DFT results

copper sulfate (space group P2$_1$/m), isolated sheet, 2 layers by r²SCAN+D3(BJ) (remark: not the ground state) -> ionization potential (IP) 7.72 eV
Sn3S2Se4 (space group C2/m), sheet, 1 layer by DFT (LDA) -> ionization potential (IP) 6.20 eV
Ge$_2$Sb$_2$Se$_5$ (space group P-3m1), isolated sheet, 1 layer by HSE06@PBE -> ionization potential (IP) 5.39 eV
PtOF$_2$, $\mathrm{Cl_{F}}$ defect (2-fold site) in a sheet, 1 in 16 by DFT (r2SCAN) (remark: doubtful: the cell isn't fully relaxed) -> ionization potential (IP) 8.68 eV
ordered MoS$_{0.5}$Se$_{0.5}$Te (space group Cm), isolated sheet, 4 layers by r²SCAN+D3(BJ) (remark: doubtful) -> ionization potential (IP) 5.18 eV
ordered CdSe$_{0.75}$Te$_{0.25}$ (space group R3m), (11-20) facet, 4.4 Å film by DFT-PBEsol -> ionization potential (IP) 5.63 eV
CdZrF6 (space group Fm-3m), (001) surface, 16.9 Å film by WC -> ionization potential (IP) 9.62 eV
RaGaAs (radium gallium arsenide) (space group P3m1), (11-20) facet, 6.5 Å film by SG4 -> ionization potential (IP) 2.86 eV
ZnO (space group Pnma), (100) surface, 14.2 Å film by DFT (LDA) -> ionization potential (IP) 6.14 eV; vs lab value: ZnO (P63mc): ionisation energy = 7.82 eV (photoemission threshold)
BaSrSi (barium strontium silicide) (space group F-43m), (110) facet, 10.9 Å film by DFT (LDA) -> ionization potential (IP) 2.04 eV
Y$_3$Sc$_2$InN$_6$ (yttrium scandium indium nitride) (space group Cmmm), (010) facet, 7.1 Å film by r²SCAN+D3(BJ)-ATM -> ionization potential (IP) 3.42 eV
Hg2ZnSe3 (space group P3m1), (11-20) surface, 6.3 Å film by hybrid DFT (HSE06) -> ionization potential (IP) 5.97 eV